{"compound": "Cs3GeAsSe5", "space_group": "#14", "method": "r2SCAN+rVV10 shifted to the HSE06 gap", "refractive index at long wavelengths": 2.26, "electronic permittivity": 5.11, "refractive index at 589 nm": 2.45, "birefringence at long wavelengths": 0.176, "birefringence at 589 nm": 0.254, "Abbe number": 7.1}
{"compound": "Rb2CePd3S6", "space_group": "#69", "method": "r2SCAN+rVV10 shifted to the HSE06 gap", "refractive index at long wavelengths": 2.66, "electronic permittivity": 7.06, "refractive index at 589 nm": 3.53, "birefringence at long wavelengths": 0.270, "birefringence at 589 nm": 1.004, "onset of direct absorption at 1 per μm [eV]": 1.84}